First-principles data

crystal & space group & functional & remark & result \\
\hline
manganese niobium oxide (MnNbO4) & C2/m, no. 12 & r²SCAN+U & - & mean spins with what they induce (Mn) 4 μB \\
HfIr2Pt intermetallic & P4/mmm, no. 123 & r²SCAN & - & absorption of a small sphere in water (400 to 700 nm) 8.2 μm²/μm³; absorption of a small sphere in water (700 to 1350 nm) 4.6 μm²/μm³ \\
SrCaY2Te4 & P2/m & r²SCAN+rVV10 & - & energy of formation -1.74 eV per atom \\
calcium scandium germanide (CaScGe) & P4/nmm, no. 129 & r²SCAN & - & resistivity times mean free path along worst axis 206 ×10⁻¹⁶ Ω m²; spin polarisation of current 100 % \\
Au2PdAl intermetallic & Fmmm, no. 69 & r²SCAN & - & interband ε2 (0.5 eV) 56; interband ε2 (0.75 eV) 38; interband ε2 (1 eV) 33; interband ε2 (1.25 eV) 23; interband ε2 (1.5 eV) 28; interband ε2 (2 eV) 15 \\
silver dichromate & C2/m, no. 12 & r²SCAN & - & hole mass (at 24° from the normal to the ab plane) 0.83 m_e; hole mass (along b) 3.9 m_e; hole mass (at 5° from [10−1]) 8.9 m_e \\
calcium nickel carbide (CaNi4C) & P6/mmm, no. 191 & r²SCAN & - & nearest neighbours (Ni–C) 1.94 Å; nearest neighbours (Ni–Ni) 2.49 Å; nearest neighbours (Ca–Ni) 2.82 Å \\
rubidium mercury gold chloride (Rb2HgAuCl6) & C2/m, no. 12 & r²SCAN+rVV10 & - & mean electron mass 2.50 electron masses \\
Ti2NbCu2Zn5 intermetallic & P4/mbm, no. 127 & r²SCAN & - & field gradient Vzz (Ti) 3.56 ×10²¹ V/m²; field gradient's asymmetry (Ti) 0.06; quadrupole coupling size (Ti) 21.3 MHz; highest NQR line (Ti) 4.56 MHz; field gradient Vzz (Nb) 2.71 ×10²¹ V/m²; field gradient's asymmetry (Nb) 0.00 \\
C26H26Cl4P2W & P-1, no. 2 & r²SCAN+rVV10 & - & nearest neighbours (C–H) 1.08 Å; nearest neighbours (C–C) 1.39 Å; nearest neighbours (C–P) 1.81 Å; nearest neighbours (W–Cl) 2.34 Å \\
CuAu2Sn4 intermetallic & C2/m, no. 12 & r²SCAN & metallic, and in good metals electrons carry most of the heat & bulk over shear modulus 2.65; longitudinal sound speed 3.36 km/s; transverse sound speed 1.68 km/s; mean sound speed 1.89 km/s; Debye temperature 199 K; minimum lattice thermal conductivity 0.47 W/(m K) \\
HfPd8Al2 intermetallic & Immm, no. 71 & r²SCAN & - & resistivity times mean free path along worst axis 18.2 ×10⁻¹⁶ Ω m² \\
NaScF4 & P31 & r²SCAN & - & electron density of states mass 12 m_e; effective density of conduction states at 300 K 9.9e+20 per cm³; distance to the next conduction band 0.00 eV; hole mass 32 m_e; hole density of states mass 22 m_e; effective density of valence states at 300 K 2.6e+21 per cm³ \\
Ta3Cr8In intermetallic & P3m1, no. 156 & r²SCAN & metallic, and in good metals electrons carry most of the heat & bulk over shear modulus 2.64; longitudinal sound speed 5.77 km/s; transverse sound speed 2.90 km/s; mean sound speed 3.25 km/s; Debye temperature 404 K; minimum lattice thermal conductivity 1.1 W/(m K) \\
cesium palladium chloride (Cs3PdCl7) & P4/mbm, no. 127 & r²SCAN+SOC & - & valence spin splitting 0.00 meV; valence spin splitting coefficient α 0.00 eV Å; conduction spin splitting 0.00 meV; conduction spin splitting coefficient α 0.00 eV Å \\
C20H14N6PdS4 & P-1, no. 2 & r²SCAN+rVV10 & - & elastic constant (C24) 0.2 GPa; elastic constant (C25) -0.1 GPa; elastic constant (C26) 2.7 GPa; elastic constant (C34) 9.9 GPa; elastic constant (C35) 1.4 GPa; elastic constant (C36) -1.9 GPa \\